Br-terminated Si(100)-(2×1) (one Br per dimer atom), one impact of a neutral 5 eV Cl atom, incident along the normal, aimed at a point 0.1 Å from the highest Si atom, on a line that passes 0.77 Å from Br 2.1 Å above the top and 0.10 Å from Si at the top, slab at 0 K, depths below the host's highest atom, negative above it | r2SCAN molecular dynamics (remark: one trajectory, not a mean) | projectile depth at 1.3 fs -5.88 Å | projectile depth at 13 fs -5.25 Å | projectile depth at 24.7 fs -4.62 Å | projectile depth at 36.7 fs -4.00 Å | projectile depth at 45.6 fs -3.66 Å | projectile depth at 57.5 fs -3.56 Å
β-Si₃N₄(0001) with 6.0 Si–H bonds and 6.0 NH groups per nm², one impact of a neutral 25 eV Ar atom, incident along the normal, aimed at a point 0.1 Å from the highest Si atom, on a line that passes 0.90 Å from H 1.0 Å above the top and 0.10 Å from Si 0.1 Å below the top, slab at 0 K, depths below the host's highest atom, negative above it | r2SCAN molecular dynamics (remark: one trajectory, not a mean) | projectile depth at 55.2 fs -1.33 Å | projectile depth at 72.6 fs -1.93 Å | projectile depth at 89.8 fs -2.56 Å